Simulation summary

formula, symmetry, system, method, remark, result
amorphous SiO₂ surface model (OH coverage = 4.1 nm⁻²), -, "band of the bend of OH bonded to Si (mixed with the motion of the slab's own bonds; the lower in wavenumber of 2 such; one mode per cell) at the reacting site before the step O-H* + SiPh(OMe)3 → O-SiPh(OMe)2* + MeOH, 1.5 nm² surface cell", DFT (PBEsol), "not checked against measurements; one small patch, and a learned potential made the glass; less sure, as it couples to atoms that were held", "infrared intensity (per cell, field normal to the surface) 21 km/mol"
CaAu2, Imma, "averaged over orientations, single crystal with fully diffuse surfaces", r²SCAN + a Boltzmann size-effect model, not checked against measurements; its bulk resistivity comes from a calculation that missed its lab check, square-wire resistivity at 295 K (5 nm wide) 47.2 μΩ cm; square-wire resistivity at 295 K (10 nm wide) 30.0 μΩ cm; square-wire resistivity at 295 K (20 nm wide) 21.3 μΩ cm; square-wire resistivity at 295 K (50 nm wide) 16.2 μΩ cm
amorphous ZrSiO₄ network, -, "one Ar atom, at one cell's bottleneck, in a ring of 2 Zr, 3 Si and 5 O atoms, centred 1.68 Å from the nearest atom of the undisturbed glass, closest contact Ar to O 2.59 Å", r²SCAN on r²SCAN+rVV10 geometries, not checked against measurements; a learned potential made the glass; bonds of the glass change, "barrier to permeation (highest point of the easiest path through the glass, relative to the free gas) 2.86 eV; barrier to diffusion (highest point of the easiest path through the glass, relative to the lowest site) 2.31 eV"
elemental silicon, -, "sodium in an interstitial position complexed with a substitutional gold impurity, total magnetization (μB): 0 for q = 0, 1 for q = -1, metastable minimum for q = 0", DD-r²SCAN, "the spin is unsure; a lower electronic state was found; the carrier changes its orbital on the way; such barriers missed their lab check, and real ones can be far lower", classical capture barrier from the configuration-coordinate curves (electron capture at charge 0) 0.53 eV; Marcus capture barrier (electron capture at charge 0) 0.15 eV
Al(CH₃)₂ on Al/Sc-terminated Al₃Sc(111) with 8.6 preadsorbed Br atoms/nm², -, supercell area of 1.16 nm², r²SCAN+rVV10//rev-vdW-DF2, "the same calculation in rev-vdW-DF2 missed its lab check on clean surfaces; the layer rearranges into a higher form than its reference, and a lower one may exist; an adsorbed state may be short-lived; it binds differently on the clean surface", change in adsorption energy from the clean surface (positive if weaker) 0.42 eV
amorphous HfO2 with 6.7 OH per nm², -, "band of the O-H stretch of hydrogen-bonded OH bonded to two Hf (the higher in wavenumber of 2 such; one mode per cell) at the reacting site after the step O-H* + O-HfCl3* → (O)2HfCl2* + HCl (earlier: HfCl4 binds at O-H and loses Cl as HCl), 1.2 nm² cell", DFT (PBEsol), "such values missed their lab check in r2SCAN+rVV10; one small patch, and a learned potential made the glass; the product may have lower forms", harmonic wavenumber 3441 cm-1
3-atom manganese cluster on the (110) surface of molybdenum, -, "putative global minimum, unreacted with the surface", RPBE, the same calculation in r2SCAN+rVV10 missed its lab check; its magnetic state differs between methods, binding energy per atom against isolated adatoms (positive if bound) 0.18 eV; energy to detach one atom as an isolated adatom 0.33 eV; binding energy per atom against free atoms (positive if bound) 3.03 eV
nickel monosilicide, Pnma, cadmium dopant on a nickel site, r2SCAN meta-GGA, not checked against measurements, solution energy (against bulk Cd and bulk Ni) 3.65 eV
formation of cyclo[CCCH₂CH₂CCCH₂CH]* and O* from cyclo[C(O)CCH₂CHCCCH₂CH₂]* on the Ir(100) facet, -, -, optB88-vdW//rev-vdW-DF2, the same calculation in rev-vdW-DF2 missed its lab check, activation barrier from the adsorbed reactant 1.36 eV
Nb-doped KTaO₃ perovskite (6 Nb replacing Ta per 8 f.u.), -, "single SQS, zero stress, space group Cm, pseudocubic a ≤ b ≤ c", DFT-LDA, not checked against measurements; one mode may be slightly unstable; includes local shifts around the defects, mean polar displacement of Ta along a 0.038 Å; mean polar displacement of Ta along b 0.038 Å; mean polar displacement of Ta along c 0.037 Å
cubic lanthanum sesquioxide, -, "palladium dopant on a lanthanum site, Wyckoff 8a site, 6-fold coordinated by O, mean neighbour distance 2.45 Å", DD-RSH-CAM, -, "distance from the Pd atom to its nearest neighbour, O (charge +3) 1.96 Å; displacement of the Pd atom from the lattice site (charge +3) 0.32 Å; distance from the Pd atom to its nearest neighbour, O (charge +1) 2.08 Å; displacement of the Pd atom from the lattice site (charge +1) 0.00 Å; distance from the Pd atom to its nearest neighbour, O (charge -1) 2.42 Å; displacement of the Pd atom from the lattice site (charge -1) 0.00 Å"
BaF₂(111), -, "reaction Ba* + 2 F* + 2 Si(CH3)3(OCH3)(g) → Ba vacancy + Ba(OCH3)2(g) + 2 SiF(CH3)3(g) at a top Ba atom (originally bonded to 7 F), 1.48 nm² supercell", RPBE//r²SCAN+rVV10, r2SCAN+rVV10 missed its lab check on which materials etch, overall reaction energy per atom removed 4.61 eV
5-atom Re nucleus on a substrate-free MoS₂ monolayer with one S vacancy for every 16 top S sites, -, "putative global minimum, unreacted with the surface", rev-vdW-DF2, the same calculation in r2SCAN+rVV10 missed its lab check; each separated part has a vacancy of its own; rests on an intact structure that is metastable against reacting with the surface, binding energy per atom against isolated adatoms (positive if bound) 0.83 eV; energy to detach one atom as an isolated adatom 0.60 eV; energy to split into adsorbed clusters of 3 and 2 atoms 2.73 eV
SiH₃SiH₂SiH₂ adsorbate on the Si-terminated (111) surface of CoSi₂ precovered with 3.4 C₂H₅C₅H₄ per nm², -, supercell area of 1.49 nm², RPBE//rev-vdW-DF2, the same calculation in rev-vdW-DF2 missed its lab check on clean surfaces; the layer has a lower arrangement that the search missed, formation energy (against SiH4(g) and H2(g)) 1.59 eV
cubic yttrium sesquioxide, Ia3̄, "fluorine–vacancy pair moving on the oxygen sublattice, path: the lowest for long-range travel, charge +3", DFT (PBEsol), the pair may not be bound; not checked against measurements, migration barrier 1.08 eV
amorphous In-Ga-Zn-O (In:Ga:Zn = 2:1:2), -, "In atom (bonded to 6 O; 3.03 Å from the defect) at interstitial H (charge -1; as a hydroxyl; nearest metals Zn at 2.6 Å, In at 2.6 Å, In at 2.9 Å, In at 2.9 Å and In at 3.0 Å)", r2SCAN meta-GGA, "such values missed their lab check, which had only other elements; a learned potential made the glass; it may ionize in a larger cell; metals trap two of the electrons, and in HSE06 such forms are almost never as stable as charge +1", quadrupole coupling C_Q of ¹¹⁵In 206 MHz; field-gradient asymmetry η 0.63
platinum monosilicide, Pnma, "MnP prototype, b < a < c setting, pure shear stress on (010) along [001], other strains free to relax", r2SCAN meta-GGA, "in r2SCAN the structure is unstable, or nearly so, even before it's strained", strain energy (at 19.2% shear strain) 126.2 meV/atom; strain energy (at 21% shear strain) 137.7 meV/atom
"w-AlN(0001) capacitor (Pt(111) electrodes, shorted, V = 0)", -, "8 cation planes thick, fcc Pt strained to fit the film, abrupt single-domain model, with 1/3 N added for each outermost cation at its top interface, polarized toward the top interface", LDA on r²SCAN+rVV10 geometries, the same calculation in HSE06 missed its lab check; an electrode reconstructed, electron barrier (interface that the polarization points away from) 3.09 eV; electron barrier (interface that the polarization points toward) 2.64 eV; hole barrier (interface that the polarization points away from) 1.21 eV; hole barrier (interface that the polarization points toward) 1.66 eV
bilayer of PtSSe (S-Pt-Se from the bottom) with its upper layer shifted 1/6 of the cell's long diagonal from AbC CbA stacking, -, "sites lettered from the bottom, anions in capitals, AbC AcB is at 1/3", r²SCAN+rVV10, not checked against measurements, energy relative to AbC AcB stacking 66.63 meV per unit cell; interlayer spacing between the facing atomic planes 3.453 Å; electrostatic potential step (vacuum above minus below) 1339.4 mV
a-InGaO (In:Ga = 3:1), -, O atom (of those within 4 Å) whose 1s level changes most at an O vacancy (charge 0), LAK with a full core hole on r²SCAN geometries, such values missed their lab check; a learned potential made the glass; some sites may ionize in a larger cell; some sites aren't minima in HSE06; some sites include a lasting rearrangement of the glass, "shift of the centroid of the O K-edge absorption (relative to the same atom without the defect, mean over the 3 sites where it's bonded to 3 In and 1 Ga) -0.04 eV; shift of the centroid of the O K-edge absorption (relative to the same atom without the defect, mean over the 5 sites where it's bonded to 4 In) -0.12 eV; shift of the centroid of the O K-edge absorption (relative to the same atom without the defect, mean over the 3 sites where it's bonded to 1 In and 2 Ga) 0.02 eV"
Ge(110) with a monolayer of H (one on each outermost Ge atom), -, "etch step (*Ge)(*GeH)2Ge• + ClF3(g) → (*Ge)(*GeH)2GeF + ClF2(g) (the dangling bond taking F from ClF3), cell area 1.36 nm²", rev-vdW-DF2//r²SCAN+rVV10, not checked against measurements; a structure isn't fully relaxed; other bonds change too, reaction energy (from the separated reactants to the separated products) -2.65 eV; desorption energy of the gaseous product 1.90 eV
HF on Rh(111) with 11.9 preadsorbed F atoms per nm², -, supercell area of 1.01 nm², r²SCAN+rVV10//rev-vdW-DF2, the same calculation in rev-vdW-DF2 missed its lab check on clean surfaces; an adsorbed state may be short-lived; the slab's lower magnetic state isn't used, adsorption energy (negative if bound) -0.82 eV
HCOOH* → COOH* + H* on acac-precovered Ru(101̄5) (1.8 acac/nm²), -, "1.69 nm² cell, acac: acetylacetonate", harmonic transition-state theory on RPBE//rev-vdW-DF2, the saddle is mainly another motion than the bond's breaking, "log10 of the forward rate constant in s⁻¹ (200 °C) 12.7; log10 of the forward rate constant in s⁻¹ (300 °C) 12.8; log10 of the forward rate constant in s⁻¹ (400 °C) 12.9; log10 of the backward rate constant in s⁻¹ (300 °C, per site at unit coverages) 4.2"
(0001) surface of β-Si₃N₄ bearing 6.0 NH₂ and 6.0 NH per square nanometer, -, "band of the C-C stretch of CH3 bonded to C (the 3rd highest in wavenumber of 3 such; 2 modes per cell) at the reacting site after the step N-H* + Mo(NtBu)2(NMe2)2 → N-Mo(NtBu)2(NMe2)* + HNMe2, 1.5 nm² surface cell", DFT (PBEsol), the product may have lower forms, mean length of the stretching bonds 1.532 Å